At the DFT-r2SCAN level, an In atom (bonded to 6 O; 2.65 Å from the defect) at interstitial H (charge -1; as a hydroxyl; nearest metals Ga at 2.2 Å, In at 2.6 Å, In at 2.6 Å, Zn at 2.9 Å and In at 3.4 Å) in melt-quenched amorphous InGaZnO4 (quench rate 270 K/ps) (remark: such values missed their lab check, which had only other elements; a learned potential made the glass; it may ionize in a larger cell; metals trap two of the electrons, and in HSE06 such forms are almost never as stable as charge +1) shows a quadrupole coupling C_Q of ¹¹⁵In of 167 MHz and a field-gradient asymmetry η of 0.57.